According to r2SCAN+rVV10, the band of the rock of CH3 bonded to Si (mixed with the antisymmetric Si-C stretch of CH3 bonded to Si; the 2nd highest in wavenumber of 3 such; 2 modes per cell) at the reacting site after the step O-H* + SiMe3(NMe2) → O-SiMe3* + HNMe2 on α-quartz SiO2(0001), geminal silanol density 9.7 nm⁻² (1.4 nm² cell) (remark: the product may have lower forms) has an assigned motion's contribution to the vibrational band of 57 %.